Compound; Space group; Case; Functional; Wavenumber of the lowest-lying optical phonon at the Brillouin zone centre (negative if imaginary) [cm⁻¹]
As3GaN4; P3m1; -; SevenNet-l3i5 (machine-learned potential); -34.78
tungsten trioxide; P-421m, #113; +1% [110] uniaxial strain; MACE-MPA-0 (machine-learned potential); 35.51
VLi2Te2; P-4m2, #115; -; PET-OMat-S (machine-learned potential); 63.78
ordered Sn0.25Si0.75; Fmm2, #42; +1.8% [100]/[001] shear strain; LDA; 98.42
BST50; Amm2, #38; (001) in-plane biaxial strain of -2.4%; r2SCAN; 106.4
BiCdO2Cl; Cmcm, #63; -; PET-MAD-S 1.6 (machine-learned potential); -55.82
PbSrTi2O6; Amm2; -; r2SCAN; 27.90
AgCoAl; I4mm; +4.5% biaxial strain in the (001) plane, other dimensions held; MACE-MPA-0 (machine-learned potential); 82.10